DFT results

We ran r2SCAN on Na2PdH4 (No. 139) and found that its QTAIM atomic charge q(H) is -0.39 e. When Ba2Pt3H12 (No. 139) is calculated with r2SCAN, the QTAIM atomic charge q(H) is -0.28 e. We ran r2SCAN on Cs2RuRhH6 (No. 164) and found that its QTAIM atomic charge q(H) is -0.33 e.